DFT results

Crystal & Case & Theory & Remark & Segregation energy from an interstitial site in bulk TaN (negative if bound) (most stable site) [eV] \\
\hline
interstitial H at the (11-22) twin boundary in WC-type TaN & one solute atom per 0.84 nm² & RPBE & not checked against measurements & -1.44 \\